Computed values

Crystal & Space group & Functional & Result \\
\hline
Ge2ClF4 & P1 & r2SCAN & hole mass (at 18° from b) 2.7 m_e; hole mass (at 15° from c) 7.8 m_e; hole mass (at 16° from the normal to the bc plane) 31 m_e \\
trigonal FeZrI$_6$ & P$\bar{3}$1m, no. 162 & r²SCAN+U+rVV10 & electrons per atom (filled shells, Fe 3d) 6.3; band centre from the valence band top (filled shells, Fe 3d) -4.33 eV; electrons per atom (filled shells, Zr 4d) 2.7; electrons per atom (filled shells, I 5p) 5.3; band centre from the valence band top (filled shells, I 5p) -1.82 eV \\
triclinic C$_{12}$H$_{16}$Cl$_2$MnN$_2$O$_3$ & P$\bar{1}$, no. 2 & r²SCAN+rVV10 & nearest neighbours (H–O) 0.98 Å; nearest neighbours (H–C) 1.08 Å; nearest neighbours (N–C) 1.34 Å; nearest neighbours (H–Cl) 2.01 Å; nearest neighbours (N–Mn) 2.20 Å; nearest neighbours (Mn–Cl) 2.48 Å \\
Bi2GaS4Cl & C2/m & HSE06 & theoretical band gap 2.14 eV \\
trigonal CaPbZnCl$_6$ & P$\bar{3}$1c, no. 163 & r²SCAN+rVV10 & electrons per atom (filled shells, Pb 6s) 2.0; band centre from the valence band top (filled shells, Pb 6s) -5.86 eV; electrons per atom (filled shells, Pb 6p) 1.2; electrons per atom (filled shells, Zn 3d) 10; band centre from the valence band top (filled shells, Zn 3d) -5.26 eV; electrons per atom (filled shells, Cl 3p) 5.6 \\
triclinic RbYCuBr$_6$ & P1, no. 1 & r²SCAN+rVV10 & energy above hull 56 meV/atom; cohesive energy 3.53 eV/atom; density 3.91 g/cm³ \\
tetragonal SrVH$_2$O & I4/mcm, no. 140 & r2SCAN & field gradient Vzz (Sr) 6.81 ×10²¹ V/m²; field gradient's asymmetry (Sr) 0.00; quadrupole coupling size (Sr) 50.2 MHz; highest NQR line (Sr) 8.37 MHz; field gradient Vzz (V) -4.65 ×10²¹ V/m²; field gradient's asymmetry (V) 0.00 \\
orthorhombic Ca$_2$GaGe & Amm2, no. 38 & r2SCAN & shear modulus 38.0 GPa; Young's modulus 90.0 GPa; Poisson ratio 0.18; density 3.64 g/cm³; hydrostatic bulk modulus 47.2 GPa; universal anisotropy index 0.14 \\
cubic Ra$_2$LuAmO$_6$ & Fm$\bar{3}$m, no. 225 & r2SCAN & nearest neighbours (Am–O) 2.14 Å; nearest neighbours (Lu–O) 2.20 Å; nearest neighbours (Ra–O) 3.07 Å \\
YAg2GaS4 & P1 & r2SCAN & shear modulus 16.9 GPa; Young's modulus 45.3 GPa; Poisson ratio 0.34; density 4.64 g/cm³; hydrostatic bulk modulus 47.4 GPa; universal anisotropy index 0.79 \\
Sc2CuGe2 & P4/mbm & r2SCAN & plasma frequency 3.72 eV; rms Fermi velocity 4.47 ×10⁵ m/s; resistivity times mean free path 16.6 ×10⁻¹⁶ Ω m²; lowest plasma frequency 3.70 eV; highest plasma frequency 3.73 eV; resistivity times mean free path along best axis 14.9 ×10⁻¹⁶ Ω m² \\
orthorhombic Sc$_3$Cu$_2$Ga$_3$ & Cmcm, no. 63 & r2SCAN & states at the Fermi level 0.46 per eV per atom \\
tetragonal Hf$_2$Pd$_2$InBi & I$\bar{4}$2d, no. 122 & r2SCAN & volume 21.7 Å³/atom \\
ULa2K3Se6 & #12 & r²SCAN+rVV10 & largest spin moment within a sphere 2.68 μB \\
hexagonal Mn$_3$FeN$_3$ & P6$_3$/mmc, no. 194 & r2SCAN & theoretical band gap 0.00 eV \\
BiMg2ZrO6 & R3 & r2SCAN & effective density of valence states at 300 K 1.1e+21 per cm³; distance to the next valence band of its spin 1.54 eV; distance to the valence top of the other spin 1.36 eV \\
orthorhombic Mg$_5$Pt$_6$Sn & Cmmm, no. 65 & r2SCAN & elastic constant (C44) 82.6 GPa; elastic constant (C55) 82.6 GPa; elastic constant (C66) 92.5 GPa \\
GdSiO & R-3m & r2SCAN & electrons per atom (filled shells, Gd 5d) 1.4; band centre from the valence band top (filled shells, Gd 5d) -4.67 eV; electrons per atom (filled shells, Gd 4f) 7.1; band centre from the valence band top (filled shells, Gd 4f) -5.15 eV; electrons per atom (filled shells, Si 3p) 2.9; band centre from the valence band top (filled shells, Si 3p) -3.32 eV \\
tetragonal Sr$_2$Pd$_3$BiSb$_4$ & P$\bar{4}$m2, no. 115 & r²SCAN+rVV10 & colour CIELAB (L*) 74; colour CIELAB (a*) 0.00; colour CIELAB (b*) 1; colour CIELAB (C*) 1 \\
ScRbGeCl6 & #149 & r²SCAN+rVV10 & hole mass (in the ab plane) 15 m_e; hole mass (along c) 32 m_e \\
RbBiMo2O8 & P21/c & r2SCAN & volume 15.5 Å³/atom \\
trigonal Tl$_3$MgCd$_2$F$_9$ & P$\bar{3}$m1, no. 164 & r2SCAN & volume 15.7 Å³/atom \\
orthorhombic Zr$_7$Co$_2$Pd$_2$ & Imm2, no. 44 & r2SCAN & nearest neighbours (Zr–Co) 2.52 Å; nearest neighbours (Zr–Pd) 2.77 Å \\
tetragonal AgGeTeSe & P4mm, no. 99 & r²SCAN+rVV10 & wavelength (dip in reflectance) 670 nm; reflectance (dip in reflectance) 26 % \\